Ga3AlAsP2Sb in Cm by PBE → mixing energy relative to Ga3AlAs3Sb and Ga3AlP3Sb in the R3m structure 1.455 meV atom⁻¹